Computed values

Cu2ZrTe2Se (C2/m, #12)
functional: r²SCAN
Fermi-level DOS including spin-orbit effects: 0.03 per eV per atom

Co2SnAs (P21/c, #14)
functional: r²SCAN
formation enthalpy: -0.08 eV atom⁻¹

YPt4Cu (F-43m)
functional: r²SCAN
Fermi-level DOS including spin-orbit effects: 0.72 per eV per atom
atomization energy per atom with SOC: 5.43 eV atom⁻¹

TlZnInS3 (P21/m, #11)
functional: r²SCAN + SOC
band gap Eg including spin-orbit coupling (r2SCAN): 1.70 eV

Rh2VSi (Cmcm, #63)
functional: r²SCAN
stiffness matrix element C44: 121 GPa
stiffness matrix element C55: 106 GPa
stiffness matrix element C66: 92.4 GPa

Mg2PdZn5 (I4/mmm, #139)
functional: r²SCAN
dNN(Mg–Pd): 2.75 angstrom
dNN(Mg–Zn): 2.75 angstrom
Zn–Zn nearest-neighbor distance: 2.75 angstrom

C15H10O6Zn (P2/c, #13)
functional: r²SCAN+rVV10
volume per atom: 9.6 Å³/atom

Sc3Te4 (Pbam, #55)
functional: r²SCAN+rVV10
volume per atom: 28.5 Å³/atom